First-principles data

rev-vdW-DF2 gives Ru(Me-amd)2(CO)2 adsorbed on Al-terminated RuAl(100) precovered with 1.9 CH3CH(CH2)CH3 per nm² (1.61 nm² cell, Me-amd: N,N'-dimethylacetamidinate) a smallest bond length between Ru of the adsorbate and Al of the surface of 3.06 Å, a smallest bond length between N of the adsorbate and Al of the surface of 1.98 Å, a smallest bond length between C of the adsorbate and Al of the surface of 2.04 Å, a smallest bond length between O of the adsorbate and Al of the surface of 2.02 Å, a length of the longest Ru-N bond within the adsorbed species of 2.12 Å and a length of the longest C-N bond within the adsorbed species of 1.46 Å.